Calculations on an O atom (bonded to 1 In and 2 Ga; to 1 In, 2 Ga and 1 Zn without the defect; 2.82 Å from the defect) at an O vacancy holding two H (charge 0; as two H on metals; the missing O was bonded to 1 In, 1 Ga and 2 Zn; nearest metals Ga at 1.9 Å, Zn at 2.1 Å, Zn at 3.1 Å, In at 3.3 Å and In at 3.4 Å) in amorphous phase of InGaZnO₄ (270 K/ps quench) with HSE06 on r2SCAN geometries (remark: such values missed their lab check; a learned potential made the glass; includes a lasting rearrangement of the glass) yield a ¹⁷O quadrupole coupling C_Q (eQV_zz/h) of 4.56 MHz.